First-principles data

We ran HSE06 on NaLi3B2F10 (C2/m) and found that its calculated band gap is 9.75 eV.